Simulation summary

Calculations on ordered In0.625Al0.375P0.625As0.375 (space group P3m1, trigonal) with HSE06 yield a calculated electronic band gap of 1.46 eV.